First-principles data

crystal  case  theory  remark  result
GeSe2 (amorphous)  reaction Ge-Se + NH3 → Ge-NH2 + H-Se of one molecule with one Ge-Se bond, one bond chosen as representative, 2.38 Å long, coordination 4 Se at the attacked Ge and 2 Ge at the leaving Se, angle at that Se 80°  r2SCAN on r2SCAN+rVV10 geometries  barely checked against measurements; a learned potential made the glass; probably about 0.2 eV too low, to judge by coupled cluster on molecules; a higher saddle may lie on the way  transition-state energy relative to the gas-phase molecule and pristine glass 1.22 eV; reaction barrier measured from the molecule's most stable state beside the bond 1.53 eV
a-SiO2 after densification  reaction Si-O + H2 → Si-H + H-O of one molecule with one Si-O bond, one bond chosen as representative, 1.61 Å long, coordination 4 O at the attacked Si and 2 Si at the leaving O, angle at that O 142°  r2SCAN on r2SCAN+rVV10 geometries  barely checked against measurements; the glass is a bond-switching model; probably about 0.2 eV too low, to judge by coupled cluster on molecules  transition-state energy relative to the gas-phase molecule and pristine glass 2.90 eV; reaction barrier measured from the molecule's most stable state beside the bond 2.75 eV
amorphous La2Si2O7  reaction Si-O + HBr → Si-Br + H-O of one molecule with one Si-O bond, lowest found in a search over such bonds  r2SCAN+rVV10  barely checked against measurements; a learned potential made the glass; probably about 0.2 eV too low, to judge by coupled cluster on molecules; the search is unsure in glasses with a metal; the molecule may have easier ways to react  transition-state energy relative to the gas-phase molecule and pristine glass 1.22 eV
hydroxylated hexagonal La2O3(0001) (10.0 OH nm⁻²)  reaction O-H* + TiCl4 → O-TiCl3* + HCl (first ligand exchange), 1.20 nm² supercell  RPBE//r2SCAN+rVV10  r2SCAN+rVV10 missed its lab check on barriers; the products lie above the transition state; the saddle covers only part of the step  transition-state energy relative to the separated reactants -1.43 eV
amorphous Nb2O5  reaction Nb-O + HBr → Nb-Br + H-O of one molecule with one Nb-O bond, at one 1.94 Å bond picked as typical, with the attacked Nb bonded to 7 O, and the leaving O to 2 Nb at an angle of 166° to the bond  rev-vdW-DF2 on r2SCAN+rVV10 geometries  barely checked against measurements; a learned potential made the glass; probably about 0.2 eV too low, to judge by coupled cluster on molecules; the search is unsure in glasses with a metal; the attacked bond doesn't fully break  transition-state energy relative to the gas-phase molecule and pristine glass 1.11 eV; reaction barrier measured from the molecule's most stable state beside the bond 0.19 eV
LaAlO3 (amorphous)  reaction Al-O + H2O → Al-OH + H-O of one molecule with one Al-O bond, site-averaged over 3 representative bonds  rev-vdW-DF2 on r2SCAN+rVV10 geometries  barely checked against measurements; a learned potential made the glass; probably about 0.2 eV too low, to judge by coupled cluster on molecules; the search is unsure in glasses with a metal; many such bonds gave no path; at some sites the attacked bond doesn't fully break  transition-state energy relative to the gas-phase molecule and pristine glass 1.21 eV
InN(0001) with H background coverage around the reaction site  reaction SiH2(g) + NH2* → NH(SiH3)* (insertion in a surface bond) at a surface In atom, H-covered to 0.75 monolayer, next to an H-covered In, 1.30 nm² periodic surface cell  HSE06-D3(BJ)//r2SCAN+rVV10  not checked against measurements; a higher saddle may lie on the way; a structure isn't fully relaxed; the surface rearranged as it relaxed  transition-state energy relative to the separated reactants -0.42 eV
amorphous sp²-bonded BN  reaction B-N + H2S → B-SH + H-N of one molecule with one B-N bond, mean over 3 typical bonds  r2SCAN on r2SCAN+rVV10 geometries  barely checked against measurements; the glass is a bond-switching model; probably about 0.2 eV too low, to judge by coupled cluster on molecules; at some sites the attacked bond doesn't fully break; at some sites a higher saddle may lie on the way  transition-state energy relative to the gas-phase molecule and pristine glass 2.42 eV; reaction barrier measured from the molecule's most stable state beside the bond 2.22 eV
silicon-rich hydrogenated amorphous silicon nitride (SiN:H) with 13% H (modelled as Si52N56H16)  reaction Si-Si + NH3 → Si-NH2 + H-Si of one molecule with one Si-Si bond, mean over 3 typical bonds  r2SCAN+rVV10  barely checked against measurements; the glass is a bond-switching model; probably about 0.2 eV too low, to judge by coupled cluster on molecules; many such bonds gave no path; at some sites a higher saddle may lie on the way  transition-state energy relative to the gas-phase molecule and pristine glass 2.48 eV
amorphous MgSiO3  reaction Mg-O + H2 → Mg-H + H-O of one molecule with one Mg-O bond, at one 2.03 Å bond picked as typical, with the attacked Mg bonded to 5 O, and the leaving O to 1 Si and 2 Mg at angles of 121° and 124° to the bond  rev-vdW-DF2 on r2SCAN+rVV10 geometries  barely checked against measurements; a learned potential made the glass; other bonds change too; probably about 0.2 eV too low, to judge by coupled cluster on molecules; the search is unsure in glasses with a metal  transition-state energy relative to the gas-phase molecule and pristine glass 2.42 eV; reaction barrier measured from the molecule's most stable state beside the bond 2.01 eV
hydroxylated (111) surface of bixbyite-type In2O3, bearing 3.4 bridging OH groups per square nanometre  reaction O-InMe2* + OH → O-InMe(OH)* + Me (ligand's substitution by a radical; following O-H* + InMe3 → O-InMe2* + CH4; the grafted In is bonded to one O and one OH of the surface), 1.78 nm² supercell  rev-vdW-DF2//r2SCAN+rVV10  not checked against measurements; a barrierless path may exist; a lower path may exist  transition-state energy relative to the separated reactants -1.42 eV; reverse barrier height with respect to the products in their adsorbed state 0.13 eV
GeSe (amorphous)  reaction Ge-Ge + H2S → Ge-SH + H-Ge of one molecule with one Ge-Ge bond, at one 2.5 Å bond picked for a low product and as typical, with the attacked Ge bonded to 3 Se and 1 Ge, and the leaving Ge to 4 Ge at angles of 82°, 107° and 112° to the bond  r2SCAN+rVV10  barely checked against measurements; a learned potential made the glass; probably about 0.2 eV too low, to judge by coupled cluster on molecules  transition-state energy relative to the gas-phase molecule and pristine glass 1.73 eV; reaction barrier measured from the molecule's most stable state beside the bond 0.77 eV
As2Se3 (amorphous)  reaction As-Se + HF → As-F + H-Se of one molecule with one As-Se bond, one bond chosen as representative, 2.41 Å long, coordination 3 Se at the attacked As and 2 As at the leaving Se, angle at that Se 94°  PBE0-D3(BJ) on r2SCAN+rVV10 geometries  barely checked against measurements; a learned potential made the glass; probably about 0.2 eV too low, to judge by coupled cluster on molecules; the highest of 2 saddles  transition-state energy relative to the gas-phase molecule and pristine glass 1.21 eV; reaction barrier measured from the molecule's most stable state beside the bond 1.57 eV
Ta3N5 (amorphous)  reaction Ta-N + H2 → Ta-H + H-N of one molecule with one Ta-N bond, local geometry of one site picked for low-energy transition and final states: 2.2 Å bond from the attacked Ta (6 N ligands) to the leaving N (bound to 3 Ta, angles to the bond 94° and 172°)  rev-vdW-DF2 on r2SCAN+rVV10 geometries  barely checked against measurements; a learned potential made the glass; probably about 0.2 eV too low, to judge by coupled cluster on molecules; the search is unsure in glasses with a metal; the attacked bond doesn't fully break  transition-state energy relative to the gas-phase molecule and pristine glass 0.78 eV; reaction barrier measured from the molecule's most stable state beside the bond 0.21 eV
a-SiC:H with 42 at.% H (modeled as Si40C44H60)  reaction Si-CH3 + HBr → Si-Br + CH4 of one molecule with one Si-CH3 bond, low-product bond of 1.89 Å, the attacked Si in 4-fold C coordination, the leaving C linked to 3 H and 1 Si at 104°, 109° and 122° to the bond  r2SCAN on r2SCAN+rVV10 geometries  barely checked against measurements; the glass is a bond-switching model; probably about 0.2 eV too low, to judge by coupled cluster on molecules; the highest of 2 saddles; a higher saddle may lie on the way  transition-state energy relative to the gas-phase molecule and pristine glass 1.96 eV; reaction barrier measured from the molecule's most stable state beside the bond 1.92 eV
β-Si3N4(0001) with 6.0 OH and 6.0 NH per nm²  etch step (*N)2(*NH)Si(OH) + HF(g) + NH3(g) → (*N)(*NH)SiF(OH) + *NH + NH3(g) (HF breaking the Si-N back bond (to *N), with NH3 as the proton's relay), 1.50 nm² cell  RPBE//r2SCAN+rVV10  r2SCAN+rVV10 missed its lab check on barriers; a higher saddle may lie on the way; the saddle covers only a later part of the step; the surface is metastable, as it has a lower form  transition-state energy relative to the separated reactants 0.87 eV
silicon (amorphous, hydrogenated, 10 at.% H, cell formula H12Si108)  reaction Si-Si + H2S → Si-SH + H-Si of one molecule with one Si-Si bond, one Si–Si bond (2.39 Å) chosen for a low-lying TS, with 4 Si around the attacked atom and 4 Si around the leaving atom, whose other bonds lie at 94°, 120° and 124° to it  r2SCAN on r2SCAN+rVV10 geometries  barely checked against measurements; a learned potential made the glass; other bonds change too; some cells of the glass have a lower form; probably about 0.2 eV too low, to judge by coupled cluster on molecules  transition-state energy relative to the gas-phase molecule and pristine glass 1.13 eV
borophosphosilicate glass with a 3:2:14 molar ratio of boron to phosphorus to silicon (model composition Si28B6P4O75)  reaction Si-O + HCl → Si-Cl + H-O of one molecule with one Si-O bond, lowest identified by screening such bonds  r2SCAN on r2SCAN+rVV10 geometries  barely checked against measurements; the glass is a bond-switching model; probably about 0.2 eV too low, to judge by coupled cluster on molecules; a higher saddle may lie on the way  transition-state energy relative to the gas-phase molecule and pristine glass 1.03 eV
fluorosilicate glass (SiOF) with 7% F (modelled as Si36F8O68)  reaction Si-F + H2S → Si-SH + HF of one molecule with one Si-F bond, at one 1.58 Å bond picked as typical, with the attacked Si bonded to F at 1.58, O at 1.60, O at 1.62 and O at 1.62 Å, and the leaving F to 1 Si  r2SCAN+rVV10  barely checked against measurements; the glass is a bond-switching model; probably about 0.2 eV too low, to judge by coupled cluster on molecules  transition-state energy relative to the gas-phase molecule and pristine glass 1.77 eV; reaction barrier measured from the molecule's most stable state beside the bond 2.22 eV
HfSiO4 (amorphous)  reaction Si-O + CH3OH → Si-OCH3 + H-O of one molecule with one Si-O bond, reaction at Si in 4-fold O coordination, cleaving a representative 1.66 Å bond to O that is linked to 1 Si and 2 Hf at 100° and 101° to the cleaved bond  r2SCAN+rVV10  barely checked against measurements; a learned potential made the glass; probably about 0.2 eV too low, to judge by coupled cluster on molecules; the search is unsure in glasses with a metal; the highest of 2 saddles; a higher saddle may lie on the way  transition-state energy relative to the gas-phase molecule and pristine glass 1.60 eV
InGaZnO4 (amorphous)  reaction In-O + NH3 → In-NH2 + H-O of one molecule with one In-O bond, lowest identified by screening such bonds  PBE0-D3(BJ) on r2SCAN+rVV10 geometries  barely checked against measurements; a learned potential made the glass; probably about 0.2 eV too low, to judge by coupled cluster on molecules; the search is unsure in glasses with a metal  transition-state energy relative to the gas-phase molecule and pristine glass 0.61 eV
Si2N2O (amorphous)  reaction Si-O + H2S → Si-SH + H-O of one molecule with one Si-O bond, a single typical 1.64 Å bond between the attacked Si (bound to 1 O, 3 N) and the leaving O (bound to 2 Si, bond angle 133°)  rev-vdW-DF2 on r2SCAN+rVV10 geometries  barely checked against measurements; a learned potential made the glass; probably about 0.2 eV too low, to judge by coupled cluster on molecules; the attacked bond doesn't fully break  transition-state energy relative to the gas-phase molecule and pristine glass 3.78 eV
amorphous SiO_x network with stoichiometry x = 1.5 (represented by Si44O66)  reaction Si-O + HCl → Si-Cl + H-O of one molecule with one Si-O bond, site-averaged over 2 representative bonds  rev-vdW-DF2 on r2SCAN+rVV10 geometries  barely checked against measurements; the glass is a bond-switching model; probably about 0.2 eV too low, to judge by coupled cluster on molecules; at some sites the attacked bond doesn't fully break  transition-state energy relative to the gas-phase molecule and pristine glass 1.37 eV; reaction barrier measured from the molecule's most stable state beside the bond 1.24 eV
Al3O3N (amorphous)  reaction Al-O + H2 → Al-H + H-O of one molecule with one Al-O bond, one representative scissile bond of 1.79 Å making angles of 119° and 139° at O, first shells: 2 O and 2 N around the attacked Al, 3 Al around the leaving O  rev-vdW-DF2 on r2SCAN+rVV10 geometries  barely checked against measurements; a learned potential made the glass; other bonds change too; probably about 0.2 eV too low, to judge by coupled cluster on molecules; the search is unsure in glasses with a metal; the attacked bond doesn't fully break  transition-state energy relative to the gas-phase molecule and pristine glass 2.67 eV
GeO2 (amorphous)  reaction Ge-O + NH3 → Ge-NH2 + H-O of one molecule with one Ge-O bond, site-averaged over 3 representative bonds  r2SCAN+rVV10  barely checked against measurements; a learned potential made the glass; probably about 0.2 eV too low, to judge by coupled cluster on molecules; at some sites the attacked bond doesn't fully break; a higher saddle may lie on the way; at some sites it includes a lasting rearrangement of the glass; at some sites a higher saddle may lie on the way  transition-state energy relative to the gas-phase molecule and pristine glass 0.81 eV
otherwise adsorbate-free GaN(11-20) surface  reaction NH3(g) + C2H5* → NH2* + C2H6(g) (exchange with a surface group; the molecule's H atom bonds to the surface group's C atom, and the rest of the molecule stays on the surface) at a surface Ga atom, neighbouring N capped by H, 1.14 nm² simulation cell  r2SCAN+rVV10  not checked against measurements; the barrier may be largely the molecule's release from another site  transition-state energy relative to the separated reactants 0.04 eV; reverse barrier height with respect to the products in their adsorbed state 0.26 eV
amorphous Si46N32C26H28 (SiCN:H, [H] = 21 at.%)  reaction Si-H + HCl → Si-Cl + H2 of one molecule with one Si-H bond, Si–H 1.49 Å, one bond taken as typical, target Si bearing 1 H, 1 N and 2 C, outgoing H linked to 1 Si  rev-vdW-DF2 on r2SCAN+rVV10 geometries  barely checked against measurements; the glass is a bond-switching model; other bonds change too; this glass's gap and easiest reactions may be those of defects; probably about 0.2 eV too low, to judge by coupled cluster on molecules  transition-state energy relative to the gas-phase molecule and pristine glass 1.16 eV; reaction barrier measured from the molecule's most stable state beside the bond 0.51 eV
Hf2Si2O5N2 (amorphous)  reaction Hf-O + NH3 → Hf-NH2 + H-O of one molecule with one Hf-O bond, one site picked for a low-lying product, d(Hf–O) = 1.96 Å, ∠Hf–O–Hf = 147°, attacked Hf bound to 6 O, leaving O to 2 Hf  r2SCAN on r2SCAN+rVV10 geometries  barely checked against measurements; a learned potential made the glass; other bonds change too; probably about 0.2 eV too low, to judge by coupled cluster on molecules; the search is unsure in glasses with a metal; the attacked bond doesn't fully break  transition-state energy relative to the gas-phase molecule and pristine glass 0.19 eV
Si27C18O45H54 model of porous organosilicate glass (SiCOH) with two methyls for every three silicon atoms  reaction Si-CH3 + H2S → Si-SH + CH4 of one molecule with one Si-CH3 bond, at one 1.84 Å bond picked as typical, with the attacked Si bonded to O at 1.62, O at 1.62, O at 1.64 and C at 1.84 Å, and the leaving C to H at 1.09, H at 1.09, H at 1.10 and Si at 1.84 Å at angles of 111°, 111° and 111° to the bond  rev-vdW-DF2 on r2SCAN+rVV10 geometries  barely checked against measurements; the glass is a bond-switching model; probably about 0.2 eV too low, to judge by coupled cluster on molecules  transition-state energy relative to the gas-phase molecule and pristine glass 2.18 eV; reaction barrier measured from the molecule's most stable state beside the bond 2.52 eV
a-SiOCN containing 11 at.% H (Si40O40N18C10H14 cell)  reaction Si-C + HCl → Si-Cl + H-C of one molecule with one Si-C bond, one bond selected for low E_TS, r = 1.98 Å, θ(Si–C–X) = 101°/102°/140°, nearest neighbors of attacked Si: 3 O and 1 C, of leaving C: 2 H and 2 Si  r2SCAN on r2SCAN+rVV10 geometries  barely checked against measurements; the glass is a bond-switching model; probably about 0.2 eV too low, to judge by coupled cluster on molecules; includes a lasting rearrangement of the glass; a higher saddle may lie on the way  transition-state energy relative to the gas-phase molecule and pristine glass 0.98 eV
(2×1) Si(100) with Cl on every dimer atom, one each  etch step Cl(g) → Cl (on its neighbour Si), with the surface's Si-Si parted (the first reaction of Cl• near the C-Si back bond of (*Si)2CCl2; once the site has reacted with 1 Cl2; C in place of the reacting Si atom), 1.18 nm² supercell  r2SCAN+rVV10  this method missed its lab check on barriers; a lower path may exist; another bond may react more easily; includes the strain of a crowded layer; its electronic state is in doubt; semilocal DFT tends to lower or remove radicals' barriers; the etchant has already bound at the start; the path was followed in a higher electronic state; the saddle may be that of another motion; without the halogen atom's spin-orbit coupling  transition-state energy relative to the separated reactants -0.24 eV
hydrogen-free a-SiOC containing 9 at.% carbon (Si42C10O64 cell)  reaction Si-O + HBr → Si-Br + H-O of one molecule with one Si-O bond, one bond chosen as representative, 1.63 Å long, coordination 4 O at the attacked Si and 2 Si at the leaving O, angle at that O 134°  r2SCAN+rVV10  barely checked against measurements; the glass is a bond-switching model; probably about 0.2 eV too low, to judge by coupled cluster on molecules; the attacked bond doesn't fully break  transition-state energy relative to the gas-phase molecule and pristine glass 1.90 eV; reaction barrier measured from the molecule's most stable state beside the bond 2.30 eV